Calculations on Li2FeInO4 (space group I-4m2) with r²SCAN yield a magnetic polarization (J = μ_0M) from r2SCAN of 0.00 T.
With r²SCAN, we obtain for HfNbBe4 (space group F-43m) a density of 6.94 g/cm^3, an energy relative to the most stable decomposition products of 70 meV per atom, a cohesion energy of 4.82 eV/atom and a density of states at the Fermi energy of 0.54 per eV per atom.